formula  space group  case  functional  remark  result
tetragonal Ir8In  No. 139  -  r²SCAN+rVV10  -  density of states within about 0.4 eV of the Fermi level 1.091 states/eV per atom
rhombohedral HfTiSnS6  No. 146  -  rVV10  -  shear modulus (Hill average) 19.93 GPa; Young's modulus (Hill average) 50.66 GPa; elastic constant C11 113.2 GPa; elastic constant C12 37.46 GPa; elastic constant C13 12.26 GPa
orthorhombic Cu2CdSiS2Se2  No. 42  (110) facet, 8.3 Å slab  DFT (PBEsol)  -  electron affinity 5.10 eV
cubic InSnBi  No. 216  (110) facet, 10.3 Å slab  DFT (LDA)  doubtful: it includes the strain energy of another functional's geometry  surface energy 0.40 J/m2
Ba4PdZn3  Pmm2  -  hybrid DFT (HSE06)  -  density of states within about 0.4 eV of the Fermi level 0.711 states/eV per atom
Mn5Ir  P-62m  Zn substituting for Mn (next to 2 Ir and 10 Mn), 1 in 30  DFT (r2SCAN)  -  lattice constant a 4.384 Å; lattice constant c 4.013 Å; mean distance from the doped site to its 12 nearest neighbours 2.561 Å; change in volume per atom 0.689 %
tetragonal BPSe4  No. 82  -  TM  -  hole mass (harmonic mean over directions) 0.414 m_e
monoclinic Hf2PtS3Se3  No. 8  -  HSE06+D3  -  lattice constant a 18.26 Å; lattice constant b 3.648 Å; lattice constant c 6.086 Å; density 7.251 g/cm³; mean distance to the nearest neighbour 2.498 Å; β of the conventional cell 90.93 °